Calculated properties

Pt₃TeSe₅ (P3m1, trigonal), (0001) in-plane biaxial strain of +1.5% by PBE+D3(BJ) → strain normal to the (0001) plane -1.878 %